Calculated properties

According to r²SCAN, an O atom (bonded to 2 In and 2 Ga; 3.97 Å from the defect) at an O vacancy (charge +2; the missing O was bonded to 3 In; nearest metals In at 2.3 Å, In at 2.5 Å, In at 2.7 Å, In at 3.2 Å and Ga at 3.5 Å) in a-InGaZnO₄ cooled at a rate of 270 × 10¹² K/s (remark: not checked against measurements; a learned potential made the glass; without the cell's charged background, about 0.2 eV higher per unit of positive charge; with the core hole its sign may differ) has an initial-state O 1s core-level shift (CLS) from the mean O binding energy in the defect-free film of 0.10 eV and an initial-state chemical shift of the O 1s XPS binding energy from the same atom's defect-free value of -0.26 eV.